a shorted capacitor of wurtzite ZnO (0001) between Ta(110) electrodes, 8 cation planes thick, bcc Ta strained to fit the film, single domain, planes counted from the interface that the polarization points away from | r2SCAN+rVV10 (remark: not checked against measurements; an electrode reconstructed; an interface reacted) | density of states at the Fermi level in cation plane 1 0.088 per eV per cation | density of states at the Fermi level in cation plane 2 0.016 per eV per cation | density of states at the Fermi level in cation plane 3 0.011 per eV per cation | density of states at the Fermi level in cation plane 4 0.0077 per eV per cation | density of states at the Fermi level in cation plane 5 0.0058 per eV per cation | density of states at the Fermi level in cation plane 6 0.0088 per eV per cation
a shorted capacitor of polar (Pca21) Hf0.5Zr0.5O2 (001) between Ti-ended TiN(111) electrodes, 8 cation planes thick, ordered alloy, at +1% biaxial strain, rock-salt TiN strained to fit the film, abrupt single-domain model, polarization counted from cubic fluorite, planes counted from the interface that the polarization points away from | r2SCAN+rVV10 (remark: not checked against measurements) | density of states at the Fermi level in cation plane 1 0.21 per eV per cation | density of states at the Fermi level in cation plane 2 0.014 per eV per cation | density of states at the Fermi level in cation plane 3 0.0017 per eV per cation | density of states at the Fermi level in cation plane 4 0.00028 per eV per cation | density of states at the Fermi level in cation plane 5 0.00073 per eV per cation | density of states at the Fermi level in cation plane 6 0.0084 per eV per cation
shorted capacitor of monoclinic (P21/c) ZrO2 (001) between RuAl(110) electrodes, 8 cation planes thick, clamped to the polar phase's lattice, twofold axis a along the polar phase's long axis, CsCl-type RuAl strained to fit the film, abrupt single-domain model, planes counted from an interface, mean of both sides | r2SCAN+rVV10 (remark: not checked against measurements) | density of states at the Fermi level in cation plane 1 0.066 per eV per cation | density of states at the Fermi level in cation plane 2 0.0030 per eV per cation | density of states at the Fermi level in cation plane 3 0.00018 per eV per cation | density of states at the Fermi level in cation plane 4 1e-05 per eV per cation
ferroelectric orthorhombic (Pca2_1) Hf₀.₅Zr₀.₅O₂(111) sandwiched between short-circuited Pt(111) electrodes, 6 cation planes thick, ordered alloy, fcc Pt strained to fit the film, abrupt single-domain model, polarization counted from cubic fluorite, with La in place of all the outermost cations and 1/2 O removed for each outermost cation at its top interface, polarized away from the top interface, planes counted from the interface that the polarization points away from | r2SCAN+rVV10 (remark: not checked against measurements) | density of states at the Fermi level in cation plane 1 0.035 per eV per cation | density of states at the Fermi level in cation plane 2 0.00098 per eV per cation | density of states at the Fermi level in cation plane 3 6e-05 per eV per cation | density of states at the Fermi level in cation plane 4 0.00015 per eV per cation | density of states at the Fermi level in cation plane 5 0.0025 per eV per cation | density of states at the Fermi level in cation plane 6 0.034 per eV per cation
short-circuited bottom SrRuO₃(001) (SrO-terminated) / tetragonal P4mm BaTiO₃(001) / top Ir(001) capacitor, 17 cation planes thick, ending in TiO2, cubic perovskite SrRuO3 and fcc Ir strained to fit the film, abrupt single-domain model, polarized away from the top interface, planes counted from the interface that the polarization points away from | r2SCAN+rVV10 (remark: not checked against measurements) | density of states at the Fermi level in cation plane 1 0.16 per eV per cation | density of states at the Fermi level in cation plane 2 0.0053 per eV per cation | density of states at the Fermi level in cation plane 3 0.0089 per eV per cation | density of states at the Fermi level in cation plane 4 0.00016 per eV per cation | density of states at the Fermi level in cation plane 5 0.00057 per eV per cation | density of states at the Fermi level in cation plane 6 7.4e-06 per eV per cation